DFT results

We ran r²SCAN on amorphous La56Si24Al20 oxide (remark: a learned potential made the glass) and found that its ΔEf is -3.425 eV/atom.
We ran r²SCAN+rVV10 on amorphous Hf/Si-doped Ta2O5 (13 cation % Hf and 7 cation % Si) (remark: a learned potential made the glass; this method failed its lab check; its conductivities tend to be low) and found that its κAF(100 K) is 0.361 W/(m K), its κAF(150 K) is 0.478 W/(m K), its κAF(200 K) is 0.561 W/(m K), its κAF(250 K) is 0.624 W/(m K), its κAF(400 K) is 0.733 W/(m K) and its κAF(500 K) is 0.771 W/(m K).